Simulation summary

* clean CoSi₂(111) with the surface stacking sequence Si/Co/Si, surface Co atom (bonded to 7 Si, and to S of the adsorbate; 0.4 Å below the adsorbate-free surface's top heavy atom) beside reacted SF4 (split into FS (on Co and Si) and 3 × F (on Si)), coverage 0.91 per nm²: PBEsol ΔSCF on r2SCAN+rVV10 geometries (remark: its lab check passed, but had no case like this; its calibration, in a metal, may not carry over; other products may be lower) Co 2p3/2 binding energy (referenced to the Fermi level, calibrated to one measured line) 778.72 eV
* bare Co(0001) surface, surface Co atom (bonded to 9 Co, and to O of the adsorbate; 0.1 Å above the adsorbate-free surface's top heavy atom; one of 3 alike) beside intact adsorbed O2, coverage 1.19 per nm²: PBEsol ΔSCF on r2SCAN+rVV10 geometries (remark: its calibration, in a metal, may not carry over; at best metastable, as a reacted form is lower; about the mean of a spin-split line) Co 2p3/2 binding energy (referenced to the Fermi level, calibrated to one measured line) 778.28 eV